First-principles data

PET-OMAD-S (machine-learned potential) gives YScPd2Ga2 (P-3m1) a cell volume per atom of 18.1 A^3/atom.

PET-OMat-S (machine-learned potential) predicts that InAl2PAs2 (I-4m2) (at 1 GPa) has a cell volume per atom of 24.0 A^3/atom.

DFT-r2SCAN gives GeB2Se4 (#97) a cell volume per atom of 19.9 A^3/atom.

rVV10 predicts that As2S2Se (#166) has a cell volume per atom of 22.2 A^3/atom.